DFT results

HgZnSe2 (space group R3m), -1% biaxial strain in the (0001) plane / PBEsol / strain normal to the (0001) plane: 0.808 %